DFT results

At the PET-OMAD-S (machine-learned potential) level, Ti2C in Pbcn shows a ΔE relative to Fd-3m of 42.04 meV per atom. At the DFT-PBEsol level, Cu2In in #63 (remark: doubtful) shows a ΔE relative to Fd-3m of 45.71 meV per atom. According to PET-OMAD-S (machine-learned potential), MgAl2O4 in #160 has a ΔE relative to Fd-3m of 51.25 meV per atom. According to sX-LDA, Mg2GeO4 in #70 (remark: doubtful: it includes the strain energy of another functional's geometry) has a ΔE relative to Fd-3m of 177.3 meV per atom. According to PET-MAD-S 1.6 (machine-learned potential), Mg2SiO4 in #122 has a ΔE relative to Fd-3m of -3.36 meV per atom. At the DFT-r2SCAN level, Mg2TiO4 in Pbam shows a ΔE relative to Fd-3m of 62.22 meV per atom.